Calculated properties

Ni4Cu3Zn (I4/mmm), (100) surface, 7.9 Å film / GGA-PBEsol / electron work function 5.0 eV
SrMg₆Au₄ (P6̄m2), neutral Oᵢ, 33 atoms/cell / GGA-PBEsol / D(E) averaged from about 0.4 eV below to about 0.4 eV above E_F 0.396 states/eV per atom
NiAsO4 (I41md) / HSE (remark: doubtful: it includes the strain energy of another functional's geometry) / formation enthalpy -1.1 eV atom⁻¹
Mg₅Pt₂₀Zn₁₃Sn₂ (C2/m), middle dopant pair / HSE (remark: doubtful: it includes the strain energy of another functional's geometry) / pair binding energy (negative = bound) -0.010 eV
MnCoFePt₅Pd₂Ni₂ (Pm) / r²SCAN / calculated band gap E_g 0.0 eV
InGaSe₂Te₂ (P1) / BLYP (remark: doubtful) / hole conductivity effective mass (directional harmonic mean) 0.406 m0
LaIr2B2C (I4/mmm), (100) surface, 7.7 Å film / rev-vdW-DF2 / electron work function 4.4 eV
germanium ditelluride (P4₁2₁2) / SCAN+rVV10 (remark: doubtful: it includes the strain energy of another functional's geometry) / formation enthalpy 0.1 eV atom⁻¹
HfVS2Se2, sheet / r²SCAN (remark: doubtful) / electron work function 5.8 eV
Sc₆InS₄ (P2₁/m), neutral V(Sc) (3-fold site), 44 atoms/cell / LDA / D(E) averaged from about 0.4 eV below to about 0.4 eV above E_F 0.594 states/eV per atom
TlCdAsBr₆(112̄0) slab (P312), film thickness 3.5 Å / HSE / ionization potential 6.9 eV
SrRuNiO₆(112̄0) slab (P312), film thickness 7.5 Å / r²SCAN (remark: doubtful) / largest local spin magnetic moment μ_spin 1.889 μB
BaMnFeP2 (I-4m2), Cl substituting for P, 1 in 10 / r²SCAN (remark: doubtful) / ΔE_sub 0.7 eV
Ba₂ZrSnO₆ (Fm3̄m) / WC / E_mix (ref. BaZrO₃ and BaSnO₃, both I4/mcm) -33.00 meV per atom
In3Sn3Se8 (R-3m), neutral In vacancy (6-fold site), 28-atom cell, from the pure elements / GGA-PBEsol / formation energy 1.4 eV
Sc5Sb4Se (Immm), neutral Se-on-Sb antisite (site 1 of 2), 30-atom cell, from the pure elements / PET-OMat-S (machine-learned potential) / formation energy -1.2 eV
TiMo₃ (Fm3̄m) / RPA@PBEsol (remark: doubtful: it includes the strain energy of another functional's geometry) / alloy formation energy referenced to the Im3̄m phases of molybdenum and titanium -120.3 meV per atom
Ca₂Al₃GaB₄O₁₄ (R3) / MACE-MPA-0 (machine-learned potential) / Voigt–Reuss–Hill shear modulus 37.05 GPa / E_VRH 98.91 GPa / max. Γ phonon freq. (computed cell) 1231 cm^-1 / E_mix (ref. CaAl₂B₂O₇ and CaGa₂B₂O₇, both R3̄c) -0.912 meV per atom / VRH Poisson's ratio 0.335 / longitudinal acoustic velocity (polycrystalline average) 7.677 km s⁻¹
La2Pt8P (Cm), neutral Pt vacancy (site 5 of 5), 33-atom cell / r²SCAN / mean radial displacement of the defect's first coordination shell (positive outward) -0.043 angstrom / largest displacement magnitude among host-lattice atoms 0.080 angstrom
FeCoPt (Imm2) / SevenNet-0 (machine-learned potential) / formation enthalpy -0.1 eV atom⁻¹
W₂Mo₃(110) slab (I4/mmm), film thickness 8.9 Å / EAM (force field) / γ_surf 2.3 J m-2
SrMg₂Ag₂Sn₂(101̄0) slab (R3̄m), film thickness 6.8 Å / SCAN+rVV10 / electron work function 3.9 eV
Cs₂CdGeTe₄(100) slab (I4̄2m), film thickness 4.5 Å / HSE / γ_surf 0.2 J m-2
Zr₂MnRh, slab cut parallel to the (110) plane, approximately 11 Å thick / r²SCAN (remark: doubtful) / electron work function 3.8 eV
TaNb2Ge2 (P4/mbm), (100) surface, 6.8 Å film / r2SCAN+SOC / D(E) averaged from about 0.2 eV below to about 0.2 eV above E_F 0.840 states/eV per atom
Cu₄Hg₂SnPbSe₈ (Imm2) / SevenNet-0 (machine-learned potential) / compression modulus 48 GPa
Mg₂CrAl₃S₈ (R3̄m), neutral V(Mg), 28 atoms/cell / r²SCAN / net μ_spin per cell 7.997 μB / largest local spin magnetic moment μ_spin 2.999 μB
Co6BSn2 (Fm-3m), (111) surface, 17.2 Å film / r²SCAN / mean nearest-neighbour (NN) spacing 2.107 angstrom / slab thickness between the outermost nuclei 16.07 angstrom / shortest interatomic contact 1.937 angstrom
NiCu₈ (I4/mmm) / PET-OMat-S (machine-learned potential) / lowest zone-centre optic mode frequency (negative when imaginary) 146.9 cm^-1
KNaPH(112̄0) slab (P3m1), film thickness 12.4 Å / TM / E_vac − E_CBM 1.7 eV
HfZrO (P3m1), neutral Zr(Hf), relative to the pure elements, supercell of 27 atoms / GGA-PBEsol / formation energy 0.0 eV
Sc4AsSe4 (I4/m) / r2SCAN+SOC / V/N 22 Å3/atom